Simulation summary

| Compound | Theory | Remark | Result |
|---|---|---|---|
| isolated Ni adatom on the bare GaN(101̄0) surface | r2SCAN+rVV10 | functionals disagree on its spin | shortest adatom–N bond length at the global-minimum site 1.84 Å; height above the topmost atom of the clean surface at the most stable adsorption site 1.44 Å; q_Bader at the most stable adsorption site 0.22 e; abs(μ_spin) on the adatom (Hirshfeld, lowest site) 0.33 μB |
| adsorbed Ru monomer on the clean (0001) surface of beta-Si₃N₄ | r2SCAN+rVV10 | the surface is metastable, as it has a lower form | nearest-neighbour distance to N at the saddle point for the most facile hop 2.05 Å; adatom z coordinate at the saddle point of the easiest hop, with the clean surface's topmost atom at z = 0 0.44 Å; Bader charge in the transition state (TS) of the easiest hop 0.75 e; absolute Hirshfeld spin moment of the adatom at the saddle point of the easiest hop 1.30 μB |
| adsorbed Ta monomer on the clean (001) surface of beta-Mo₂N | rev-vdW-DF2 | - | nearest-neighbour distance to N at the saddle point for the most facile hop 2.33 Å; adatom z coordinate at the saddle point of the easiest hop, with the clean surface's topmost atom at z = 0 1.47 Å; Bader charge in the transition state (TS) of the easiest hop 0.44 e; absolute Hirshfeld spin moment of the adatom at the saddle point of the easiest hop 0.00 μB |
| isolated Ir adatom on Ir(111) with 0.25 ML N | r2SCAN+rVV10 | the added element's arrangement is assumed | nearest-neighbour distance to N at the saddle point for the most facile hop 1.87 Å; adatom z coordinate at the saddle point of the easiest hop, with the clean surface's topmost atom at z = 0 0.94 Å; Bader charge in the transition state (TS) of the easiest hop 0.30 e; absolute Hirshfeld spin moment of the adatom at the saddle point of the easiest hop 0.00 μB |